[PBE] WFe2Al (Fm-3m, No. 225) (remark: doubtful: it includes the strain energy of another functional's geometry): E_f = -0.19 eV atom⁻¹
[HSE06] FeBr2, sheet: largest atomic spin magnetic moment = 3.632 μ_B
[revTPSS] Zr3O (P6_322, No. 182): D(E) averaged from about 0.4 eV below to about 0.4 eV above EF = 0.669 states/eV per atom
[PBEsol] Y2MnNiCo2 (Pmna, No. 53), 2 + 2 superlattice: cell volume per atom = 14.8 Å³ per atom
[LDA] NbSe2 (niobium diselenide), two-dimensional (2D) nanosheet: E_vac − EF = 5.78 eV
[SCAN] IrPt (P-6m2), 1 + 1 superlattice: D(E) averaged from about 0.4 eV below to about 0.4 eV above EF = 1.473 states/eV per atom
[PBE+D3(BJ)] SnS2 (tin disulfide), two-dimensional (2D) nanosheet, two layers, parallel, S over a deeper S: lattice constant a = 3.667 Å, nearest-neighbor distance averaged over all atoms = 2.584 Å, thickness between the outermost atoms = 8.790 Å, centre-to-centre interlayer spacing = 5.825 Å
[HSE06] Sb2Se2Te, two-dimensional (2D) nanosheet, two layers, turned 180°, Se over Te (remark: doubtful): conduction band minimum below the vacuum level = 4.07 eV
[HSE06@PBE] ordered InSe0.5S0.5, two-dimensional (2D) nanosheet, two layers, parallel, S over a hollow (remark: doubtful): conduction band minimum below the vacuum level = 4.26 eV
[PBE] Ta2WCo (Fm-3m): E_f = -0.07 eV atom⁻¹
[r²SCAN+rVV10] SnSTe, two-dimensional (2D) nanosheet, two layers, parallel, Te over Te (remark: doubtful): E_vac − EF = 5.75 eV
[PBE+D3(BJ)] GaSe (gallium selenide), two-dimensional (2D) nanosheet: computed energy band gap = 2.04 eV
[Stillinger-Weber (force field)] ordered ZnS0.5Te0.25Se0.25 (I-42m, No. 121): cell volume per atom = 22.8 Å³ per atom
[r²SCAN+D3(BJ)] TaS2 (tantalum disulfide), two-dimensional (2D) nanosheet: D(E) averaged from about 0.2 eV below to about 0.2 eV above EF = 0.514 states/eV per atom
[r2SCAN] NbSSe (Cm, No. 8) (remark: doubtful): D(E) averaged from about 0.4 eV below to about 0.4 eV above EF = 0.596 states/eV per atom
[LDA] BiSbSTe2, sheet, two layers, turned 180°, Te over Te: computed energy band gap = 0.44 eV